Computed values

crystal, space group, functional, result
yttrium oxide fluoride, "P2_1/c, no. 14", r²SCAN, elastic constant (C46) -5.9 GPa
copper tetraborate, "Cmcm, no. 63", r²SCAN, theoretical least direct gap 1.92 eV